DFT results

At the r²SCAN with semicore states level, an O atom (bonded to 1 Ga and 2 Zn at 1.83 to 1.91 Å) in melt-quenched amorphous InGaZnO4 (quench rate 270 K/ps) (defect-free, melt-quenched sample 3) (remark: such values missed their lab check; a learned potential made the glass) shows a ¹⁷O quadrupole coupling constant (C_Q) of 5.18 MHz.